Formula & Space group & System & Functional & Energy relative to the unstrained structure [meV per atom] & τ [GPa] \\
\hline
CuAuF₆ & R3̄ & +4.5% shear strain between [0001] and [11-20] & PET-MAD-S 1.6 (machine-learned potential) & 2.613 & 1.367 \\